{"compound": "non-crystalline InGaZnO4", "system": "Zn atom (bonded to 5 O at 1.97 to 2.29 Å), defect-free, melt-quenched sample 4", "method": "HSE06 on r²SCAN geometries", "remark": "such values missed their lab check; a learned potential made the glass", "quadrupole coupling C_Q of ⁶⁷Zn [MHz]": -24.5}